Simulation summary

## wurtzite GaN with Sc on 50% of the cation sites, (0001) film at -2% biaxial strain, one quasi-random Ga24Sc24N48 cell
HSE06 on r²SCAN+rVV10 geometries results
remark: this method missed its lab check
calculated band gap (counting any defect levels): 4.1 eV

## anatase-phase TiO2 with 2 La substituted for Ti and 1 O atom removed in a cell of 8 formula units, lowest arrangement found, stress-free, space group P1
HSE06 on r²SCAN+rVV10 geometries results
remark: not checked against measurements; the anatase cell is probably only metastable; the anatase cell is partly reconstructed
calculated band gap: 4.0 eV

## aluminum-doped Hf0.5Zr0.5O2, antipolar orthorhombic phase (Pbca), 12.5% of cation sites doped, 3.12% of oxygen sites vacant as compensation, stress-free, one quasi-random Hf14Zr14Al4O62 cell
DFT (PBEsol) results
remark: not checked against measurements
calculated band gap (counting any defect levels): 3.8 eV

## polar o-HfO2 co-doped on the cation sublattice with La (12.5%) and W (6.25%), stress-free, one quasi-random Hf26La4W2O64 cell
r²SCAN+rVV10 results
remark: not checked against measurements
calculated band gap (counting any defect levels): 2.8 eV

## 5-layer stack of MoS2 in AbA BcB CbC BcB AbA stacking, sites lettered from the bottom, anions in capitals
HSE06 on r²SCAN+rVV10 geometries results
remark: not checked against measurements
calculated band gap: 1.5 eV

## Sr-doped tetragonal (P42/nmc) Hf0.5Zr0.5O2 with Sr on 9.38% of cation sites and compensating vacancies on 4.69% of O sites, stress-free, one quasi-random Zr15Hf14Sr3O61 cell
r²SCAN+rVV10 results
remark: not checked against measurements; the tetragonal cell is distorted, and is tetragonal only on average; nearer to cubic than to tetragonal
calculated band gap (counting any defect levels): 4.3 eV

## yttrium–cerium co-doped tetragonal Hf0.5Zr0.5O2 (P42/nmc), on 6.25% and 3.12% of cation sites respectively, with 1.56% of O sites vacant as compensation, stress-free, one quasi-random Zr15Hf14Y2CeO63 cell
DFT-LDA results
remark: not checked against measurements
calculated band gap (counting any defect levels): 2.3 eV

## calcium and tantalum co-doped zinc blende GaN, 4.17 at.% Ca and 2.08 at.% Ta on the cation sublattice, stress-free, one quasi-random Ga45Ca2TaN48 cell
DFT (PBEsol) results
remark: the same calculation in HSE06 missed its lab check
calculated band gap (counting any defect levels): 1.1 eV

## silicon-alloyed rutile TiO2 containing 1 Si in place of Ti per 16 formula units, stress-free, space group Fmmm
r²SCAN+rVV10 results
remark: not checked against measurements
calculated band gap: 2.1 eV

## polar o-Hf0.5Zr0.5O2 with 6.25% of the cations replaced by Al and 1.56% of the O sites left vacant as compensation, clamped to the polar phase's (111) plane at -1% biaxial strain, in its own lowest orientation, one quasi-random Hf15Zr15Al2O63 cell
r2SCAN meta-GGA results
remark: not checked against measurements
calculated band gap (counting any defect levels): 4.1 eV

## wurtzite Al0.67Sc0.33N with Mg on 12.5% of the cation sites and compensating vacancies on 4.17% of the N sites, stress-free, one quasi-random Al26Sc16Mg6N46 cell
DFT-LDA results
remark: the same calculation in HSE06 missed its lab check
calculated band gap (counting any defect levels): 1.3 eV

## GaN:P (wurtzite, 4.17% of anion sites substituted), stress-free, Ga48P2N46 cell
HSE06 hybrid DFT results
remark: this method missed its lab check
calculated band gap (counting any defect levels): 2.8 eV